compound	space group	system	theory	result	lab value
NdAgAs2	P4/nmm	-	r²SCAN	density 7.68 g/cm³; energy above competing phases 12 meV/atom; states at Fermi level 0.21 per eV per atom	-
Hg11Cd12CrO24	Cm	-	r²SCAN	density 8.47 g/cm³; energy above competing phases 85 meV/atom; cohesive energy 2.74 eV/atom	-
BaLa2Sc2O7	I4/mmm	-	r²SCAN	density 5.88 g/cm³; energy above competing phases 19 meV/atom; cohesive energy 6.82 eV/atom	-
BaPd2In5	Immm	-	r²SCAN	density 7.83 g/cm³; energy above competing phases -3 meV/atom; cohesive energy 3.37 eV/atom; states at Fermi level 0.29 per eV per atom	-
Ir3Si2	P-3m1	-	r²SCAN	density 14.89 g/cm³; energy above competing phases -66 meV/atom; cohesive energy 6.82 eV/atom; states at Fermi level 0.20 per eV per atom	Ir3Si2 (hexagonal, P63/mmc): density = 15.22 g/cm³
Ca3N2	C2/m	-	r²SCAN	density 2.88 g/cm³; energy above competing phases 39 meV/atom; cohesive energy 4.09 eV/atom	Ca3N2 (Ia-3): density = 2.63 g/cm³ (288 to 298 K)
alpha-B	R-3m	-	r²SCAN	density 2.48 g/cm³; energy above competing phases 0 meV/atom; cohesive energy 6.19 eV/atom	B (R-105 (rhombohedral), R-3m): density = 2.35 g/cm³ (single crystal); B (phase not stated): cohesive energy = 6.11 eV per atom
Y5Se2S5	C2/m	-	r2SCAN+rVV10	density 4.48 g/cm³; energy above competing phases 19 meV/atom; cohesive energy 5.88 eV/atom; states at Fermi level 0.12 per eV per atom	-
SrErF5	C2/c	-	r2SCAN+rVV10	density 6.35 g/cm³; energy above competing phases 16 meV/atom	-
HfTiZnN	P63mc	-	r²SCAN	density 8.86 g/cm³; energy above competing phases 123 meV/atom; cohesive energy 5.38 eV/atom; states at Fermi level 0.41 per eV per atom	-
Ba3In2O5Te	Pmma	spin-paired calculation	r²SCAN	density 6.48 g/cm³; cohesive energy 4.78 eV/atom	-
Co2RuSi2	Pmma	-	r²SCAN	density 7.45 g/cm³; energy above competing phases 265 meV/atom; cohesive energy 5.19 eV/atom; states at Fermi level 0.68 per eV per atom	-
Sr2Mg2Al15	R-3m	-	r²SCAN	density 2.83 g/cm³; energy above competing phases 27 meV/atom; cohesive energy 3.32 eV/atom; states at Fermi level 0.34 per eV per atom	-
Sc5S7	P-1	-	r²SCAN	density 3.02 g/cm³; energy above competing phases 10 meV/atom; cohesive energy 5.60 eV/atom; states at Fermi level 0.26 per eV per atom	-
In5SnSb3Te	P1	-	r²SCAN	density 5.51 g/cm³; energy above competing phases 5 meV/atom; cohesive energy 2.76 eV/atom; states at Fermi level 0.00 per eV per atom	-
WC-type MoP	-	-	r²SCAN	density 7.31 g/cm³; energy above competing phases -114 meV/atom; cohesive energy 5.22 eV/atom; states at Fermi level 0.37 per eV per atom	density = 7.34 g/cm³ (hexagonal, 298 K)